Simulation summary

zinc-blende ZnS in F-43m, (110) surface, 13.3 Å film; PET-OMAD-S (machine-learned potential); surface energy σ 0.51 J m-2
Zr2Al in I4/mcm, (101) surface, 16.9 Å film; DFT-LDA (remark: doubtful: it includes the strain energy of another functional's geometry); surface energy σ 1.87 J m-2
cerussite (lead(II) carbonate), (010) slab, 5.2 Å film; DFT (PBEsol); surface energy σ 0.35 J m-2
Mo in Im-3m, (001) surface, 15.8 Å film; PET-OMat-S (machine-learned potential); surface energy σ 3.16 J m-2; vs measured: Mo (Im-3m): mean surface energy 1.96 J/m² (at melting point)